Calculated properties

Compound  Space group  System  Functional  Remark  Result
Ta3N5  Cmcm  Gd on Ta's site, on the 4c site with 6 N neighbours at a mean 2.08 Å  DFT-r2SCAN  a lower state may be missing  number of unpaired spins in the 0 charge state (4f electrons not counted) 0.0; number of unpaired spins in the -2 charge state (4f electrons not counted) 0.0
rhombohedral YOF  R-3m  Er on Y's site  DFT-r2SCAN  -  number of unpaired spins in the 0 charge state (4f electrons not counted) 0.0; number of unpaired spins in the -1 charge state (4f electrons not counted) 1; number of unpaired spins in the -2 charge state (4f electrons not counted) 0.0